DFT results

ωB97M-V/SMD//B3LYP-D4 predicts that Si–Si backbond rupture by F⁻ in an aqueous medium at a Si(100) site modeled as SiHF-Si on an edge of a Si10 cage with H termination (3 further explicit waters, etchant at 1 mol/L, associative path) (remark: this method missed its lab check; no saddle was found, so a constrained structure stands in for it) has a relative Gibbs energy of TS2 (Si-Si cleavage, 25 °C, separated reactants = 0) of 37.6 kJ mol⁻¹.

LDA predicts that w-AlN:B with B at 4.17% of cation sites ((0001) film at -3% biaxial strain, one quasi-random Al46B2N48 cell) (remark: not checked against measurements) has a static dielectric constant in the c-plane, strain-clamped of 7.80 and a static dielectric constant parallel to c at constant strain, ε$_∥$^S of 9.17.

HSE06 gives interstitial O in a non-crystalline In-Ga-Zn mixed oxide (In:Ga:Zn = 10:1:1 by moles of metal) (at a site where it rests at charge 0 as a peroxide ion, with O bonded to Zn at 2.00 Å, In at 2.14 Å, and O bonded to In at 2.17 Å, In at 2.41 Å) (remark: a learned potential made the glass; not checked against measurements, and a related check on crystals missed; a single hole may be bound too weakly; one site in one model; a lower form of another sort isn't counted) a (0/-1) acceptor level below the conduction band of 0.21 eV, a (-1/-2) double acceptor level below the conduction band of 0.95 eV, an acceptor ionization energy (0/-1) of 1.80 eV and a (-1/-2) double acceptor level above the valence band of 1.06 eV.

transition-state theory on HSE06-D3(BJ)//r²SCAN+rVV10 with a ωB97M-V cluster correction gives the etch step (*GeCl)(*Si)2SiCl + HCl(g) → (*Si)2SiCl2 + *GeHCl (HCl breaking the Si-Ge dimer bond) on (2×1)-reconstructed Si$_{0.5}$Ge$_{0.5}$(100) surface with each dimer atom terminated by one chlorine atom (at the Si that starts bonded to Cl at 2.05, Si at 2.34, Si at 2.36 and Ge at 2.47 Å, whose 2.47 Å bond breaks, 1.22 nm² cell) (remark: r2SCAN+rVV10 missed its lab check on barriers; one random arrangement of the alloy) a common logarithm of the rate in s⁻¹ per empty site for crossing the barrier from the gas at 1 Torr and 25 °C of -25.8, a common logarithm of the rate in s⁻¹ per empty site for crossing the barrier from the gas at 1 Torr and 250 °C of -13.4, a common logarithm of the rate in s⁻¹ per empty site for crossing the barrier from the gas at 1 Torr and 600 °C of -6.7 and a log₁₀ of the surface reaction rate constant k (s⁻¹) from the adsorbed state at 25 °C of -18.9.

PBEsol on r²SCAN+rVV10 geometries predicts that perovskite-type BaTiO$_3$ in which calcium replaces 3 of the barium atoms in 8 formula units (one quasi-random cell, stress-free, space group Pmm2, pseudocubic axes a ≤ b ≤ c) (remark: not checked against measurements) has a site-averaged aa component of the Ti Born effective charge tensor of 6.84 e, a mean Born effective charge Z*$_{bb}$ of Ti of 6.86 e, a mean Z*$_{cc}$(Ti) of 5.44 e, a site-averaged aa component of the O Born effective charge tensor of -3.16 e, a mean Born effective charge Z*$_{bb}$ of O of -3.17 e and a mean Z*$_{cc}$(O) of -2.74 e.

transition-state theory on optB88-vdW//r²SCAN+rVV10 gives tetrakis(dimethylamido)hafnium adsorbed on a full inhibitor layer of (dimethylamino)trimethylsilane (bound by SiMe3(NMe2) → SiC5H14N* + ½ H2; 1.8 per nm²) on clean (111) facet of Pt (1.67 nm² cell) (remark: not checked against measurements; with estimated vibrations) an Arrhenius activation energy for molecular desorption (250 °C) of 0.84 eV, a log10 k$_{des}$ (k$_{des}$ in s⁻¹) for desorption of the intact molecule at 150 °C of 9.1, a log10 k$_{des}$ (k$_{des}$ in s⁻¹) for desorption of the intact molecule at 250 °C of 11.1 and a log10 k$_{des}$ (k$_{des}$ in s⁻¹) for desorption of the intact molecule at 350 °C of 12.3.

ωB97X-D3(BJ) predicts that the product complex of the gas-phase protolysis RuCp2 + CH3OH → Ru(CH3O)Cp + CpH (singlet) has a Ru-C internuclear distance for the bond broken in going from reactants to products of 2.12 Å, a Mayer bond order of the Ru–C bond broken in the reaction of 2.46, a H-O internuclear distance for the bond broken in going from reactants to products of 2.19 Å, a Mayer bond order of the H–O bond broken in the reaction of 0.00, a ruthenium–oxygen distance for the bond that the reaction forms of 2.04 Å and a Mayer bond order (MBO) of the Ru–O bond created during the reaction of 0.67.

PBEsol predicts that a 5-atom Pt cluster on bare MgO(100) (lowest form found, unreacted with the surface) (remark: the same calculation in r2SCAN+rVV10 missed its lab check; the program warned about an electronic state) has a mean adsorption energy per atom relative to free atoms (positive = exothermic) of 4.39 eV.

rev-vdW-DF2 gives the loss of one H atom from adsorbed CH$_2$ to the Co/Si-terminated CoSi(100) surface, leaving CH* and H* (remark: this method missed its lab check) a transition-state energy relative to the adsorbed reactant of 0.61 eV.

r²SCAN-D4//ωB97X-D3(BJ) predicts that gaseous GeF4(NCMe) (name: (acetonitrile)tetrafluorogermanium) (remark: not checked against measurements) has a VIE of 12.14 eV, an adiabatic IE to a weakly bound cationic complex of fragments of 11.78 eV, an EA (adiabatic, anion made up of loosely associated fragments) of 1.79 eV and a VDE of the anion (dissociated into weakly bound fragments) of 4.23 eV.

transition-state theory with Eckart tunneling on ωB97M-V//ωB97X-D3(BJ) predicts that the gas-phase reaction Hf(CH3)2Cp2 + SiCl(OSiH3)3 → Hf(CH3)Cp2Cl + Si(CH3)(OSiH3)3 (second reactant: a molecular model of a chloride; surface modeled: silica) (remark: not checked against measurements; part of the path wasn't followed, so the barrier may be higher) has a common logarithm of the high-pressure limiting rate coefficient in cm³ molecule⁻¹ s⁻¹ at 100 °C of -34.4, a common logarithm of the high-pressure limiting rate coefficient in cm³ molecule⁻¹ s⁻¹ at 200 °C of -31.0, a common logarithm of the high-pressure limiting rate coefficient in cm³ molecule⁻¹ s⁻¹ at 300 °C of -28.8 and a common logarithm of the high-pressure limiting rate coefficient in cm³ molecule⁻¹ s⁻¹ at 400 °C of -27.2.

rev-vdW-DF2//r²SCAN+rVV10 predicts that the reaction [C2H3O2]* + MoO2Br2 → Br* + [C2H3O2]MoO2Br* at a full inhibitor layer of acetic acid (bound by AcOH → C2H3O2* + ½ H2; 5.6 per nm²) on bare TiN(100) (1.78 nm² cell) (remark: not checked against measurements; from a constrained structure, not a true saddle; the constraint may raise the top) has an apparent barrier (transition state vs. separated reactants) of 0.80 eV.